DFT results

## Ni (nickel) [Fm-3m], Cl(i) migration, FM spin configuration
r2SCAN + harmonic transition-state theory on rescaled RPBE geometries and vibrations results
remark: not checked against measurements; this functional tends to overestimate metals' moments; most of the impurity would be trapped at vacancies, so a measured diffusivity would be lower
log10 of the diffusivity in m²/s (100 °C): -10.8
log10 of the diffusivity in m²/s (400 °C): -8.8
log10 of the diffusivity in m²/s (800 °C): -7.9
activation energy of diffusion (Arrhenius slope at 400 °C): 0.33 eV
log10 of the diffusion prefactor D0 in m²/s (400 °C): -6.3

## Fe (elemental iron) [Im-3m], N(i) migration, FM spin configuration
r2SCAN + harmonic transition-state theory on rescaled RPBE geometries and vibrations results
remark: the same calculation in RPBE missed its lab check on diffusivities; this functional tends to overestimate metals' moments
log10 of the diffusivity in m²/s (100 °C): -19.9
log10 of the diffusivity in m²/s (400 °C): -14.2
log10 of the diffusivity in m²/s (800 °C): -11.5
activation energy of diffusion (Arrhenius slope at 400 °C): 0.96 eV
log10 of the diffusion prefactor D0 in m²/s (400 °C): -7.0

## NbAl3 (niobium trialuminide) [I4/mmm], O(i) migration, in the (001) plane, along the fastest axis
r2SCAN + harmonic transition-state theory results
remark: not checked against measurements
log10 of the diffusivity in m²/s (100 °C): -14.1
log10 of the diffusivity in m²/s (400 °C): -10.8
log10 of the diffusivity in m²/s (800 °C): -9.2
activation energy of diffusion (Arrhenius slope at 400 °C): 0.55 eV
log10 of the diffusion prefactor D0 in m²/s (400 °C): -6.6

## TiSi2 (titanium disilicide) [Fddd], Cl(i) migration, stable configuration: substitutional Cl plus the Si it ejects, parallel to [001], the direction of highest diffusivity, shortest cell edge a, longest c
RPBE + harmonic transition-state theory on rescaled r2SCAN geometries and vibrations results
remark: not checked against measurements; most of the impurity would be trapped at vacancies, so a measured diffusivity would be lower
log10 of the diffusivity in m²/s (100 °C): -20.8
log10 of the diffusivity in m²/s (400 °C): -14.8
log10 of the diffusivity in m²/s (800 °C): -12.0
activation energy of diffusion (Arrhenius slope at 400 °C): 0.99 eV
log10 of the diffusion prefactor D0 in m²/s (400 °C): -7.3